Simulation summary

MACE-MPA-0 (machine-learned potential) gives NbMoNi4Si6 (space group Pm) (remark: doubtful: it relaxed to a cell whose proportions differ from the given one's by over 8%) a transverse wave speed cT in a polycrystalline solid of 2.707 km s⁻¹ and an elastic-constant Debye temperature TD of 378.4 K.

PET-OMAD-S (machine-learned potential) predicts that Zn3AsBr2Cl (space group Pm) has a transverse wave speed cT in a polycrystalline solid of 1.730 km s⁻¹ and an elastic-constant Debye temperature TD of 191.5 K.